Q: What does PBEsol give for a sheet of tungsten rhenium molybdenum sulfide (WReMoS6)?
A: The mean distance to the nearest neighbour is 2.386 Å, the height between the outermost atoms is 3.142 Å, the lattice constant a is 5.418 Å, the mean distance from Mo to its 6 nearest neighbours is 2.401 Å and the mean distance from Re to its 6 nearest neighbours is 2.381 Å.

Task: estimate the LDA result for the (110) rock-salt NiO surface (thickness t = 7.2 Å) (remark: doubtful).
Answer: mean distance to the nearest neighbour 1.943 Å, distance between the film's outermost nuclei 5.693 Å and shortest distance between two atoms 1.870 Å